[r²SCAN] chalcopyrite BeSnAs₂, Ge substituting for Sn, 1 of 8 replaced: energy of substitution = 0.19 eV
[r²SCAN+D3(BJ)] InAlPSb (P3m1), (11-20) surface, 4.3 Å film (remark: doubtful: it includes the strain energy of another functional's geometry): E_surf = 0.45 J/m^2
[PBE+rVV10L] ordered AgCoAl₀.₅Ga₀.₅O₃ (Pmm2) (remark: not the ground state): net spin moment = 0.51 μ_B/atom
[LDA] Pb1 S2 Ta1 (P6₃/mmc), O substituting for S, doped with 6.25% oxygen: average DOS within approximately ±0.4 eV of the Fermi level = 0.271 states/eV per atom
[GGA-PBEsol] Al6 Co1 Ni1 Ru1 (P3m1), (112̄0) slab, film thickness 8.1 Å: E_surf = 1.62 J/m^2
[GGA-PBE] ordered ZnSe₀.₂Te₀.₈ (R3m), (112̄0) slab, film thickness 4.2 Å (remark: doubtful: it includes the strain energy of another functional's geometry): E_surf = 0.22 J/m^2
[GGA-PBE] Cd1 Mg2 (Cmcm), (001) slab, film thickness 10.1 Å: average DOS within approximately ±0.2 eV of the Fermi level = 0.438 states/eV per atom
[LDA] ordered KSn₀.₅Ge₀.₅Sb (P3m1), In substituting for Sn (site 1 of 2), 1 of 8 replaced (remark: doubtful: it includes the strain energy of another functional's geometry): energy of substitution = 0.53 eV
[GGA-PBEsol] N1 Nb1 Ta1 (P1): ΔE_f = -1.09 eV per atom
[GGA-PBE] hafnium(IV) selenide, P substituting for Se in a sheet, doped with 3.12% phosphorus: work function φ = 5.43 eV
[r²SCAN] ordered AlP₀.₇₅As₀.₂₅ (Cm), (010) slab, film thickness 9.8 Å: ⟨d_NN⟩ = 2.349 angstrom, z_max − z_min of the slab's atomic positions = 8.393 angstrom, minimum nearest-neighbour distance = 2.305 angstrom
[GGA-PBEsol] VN (F-43m), (110) surface, 13.8 Å film: work function φ = 4.53 eV [observed: VN (Fm-3m): work function 2.75 eV (thermionic emission)]
[GGA-PBEsol] Bi1 Ge2 Sb1 Te5 (Cm), (010) slab, film thickness 12.3 Å: electron affinity χ = 3.94 eV
[SevenNet-0 (machine-learned potential)] SnSi5 (P2/m), neutral Sn-on-Si antisite (site 2 of 5), 24-atom cell, Sn-rich: defect formation energy = 0.55 eV
[HSE06@PBE] gallium(II) selenide (C2/m), 2D sheet, 2-layer stack: electron affinity χ = 3.43 eV [observed: GaSe (phase not stated): electron affinity 3.35 eV]
[GGA-PBE] ordered Mg₀.₅Zn₀.₅O (P3m1), neutral O-site vacancy (site 8 of 8), supercell size: 48 atoms, reference: pure elements: defect formation energy = 3.72 eV